Simulation summary

- ScInAl2O6 in Cm: PBEsol average distance d_avg from In to the 4 nearest atoms 2.129 angstrom, average distance d_avg from Sc to the 4 nearest atoms 1.938 angstrom
- AlInYN3 in #8: PBE average distance d_avg from In to the 4 nearest atoms 2.156 angstrom
- AlGa2In2P2As3 in #8: r²SCAN average distance d_avg from In to the 4 nearest atoms 2.589 angstrom, average distance d_avg from Ga to the 4 nearest atoms 2.435 angstrom
- Al2GaIn5Sb8 in #44: LDA average distance d_avg from In to the 4 nearest atoms 2.782 angstrom
- In3AlP2AsSb in #8: PBEsol average distance d_avg from In to the 4 nearest atoms 2.633 angstrom, average distance d_avg from Al to the 4 nearest atoms 2.493 angstrom
- GaInSe2 in #6: PBE+D3(BJ) average distance d_avg from In to the 4 nearest atoms 2.652 angstrom, average distance d_avg from Ga to the 4 nearest atoms 2.517 angstrom
- Al5GaInPAs6 in #8: PBE average distance d_avg from In to the 4 nearest atoms 2.634 angstrom, average distance d_avg from Ga to the 4 nearest atoms 2.489 angstrom
- Ga6InAlAs8 in #6: PBE average distance d_avg from In to the 4 nearest atoms 2.619 angstrom, average distance d_avg from Al to the 4 nearest atoms 2.477 angstrom
- Al9In3S14 in Pm: PBEsol average distance d_avg from In to the 4 nearest atoms 2.887 angstrom, average distance d_avg from Al to the 4 nearest atoms 2.401 angstrom
- InScY2Ba4Se10 in #8: r²SCAN average distance d_avg from In to the 4 nearest atoms 2.631 angstrom, average distance d_avg from Sc to the 4 nearest atoms 2.632 angstrom
- Ga3InPSb3 in #8: PBEsol average distance d_avg from In to the 4 nearest atoms 2.701 angstrom, average distance d_avg from Ga to the 4 nearest atoms 2.602 angstrom
- In2Al3P3Sb2 in #8: r²SCAN average distance d_avg from In to the 4 nearest atoms 2.602 angstrom, average distance d_avg from Al to the 4 nearest atoms 2.542 angstrom
- In3GaPSb3 in Cm: PBEsol average distance d_avg from In to the 4 nearest atoms 2.754 angstrom, average distance d_avg from Ga to the 4 nearest atoms 2.604 angstrom
- AlIn5Sb6 in #6: LDA average distance d_avg from In to the 4 nearest atoms 2.793 angstrom
- InGaAs2 in Cm: r²SCAN average distance d_avg from In to the 4 nearest atoms 2.610 angstrom
- AlIn2BP4 in #8: PBEsol average distance d_avg from In to the 4 nearest atoms 2.479 angstrom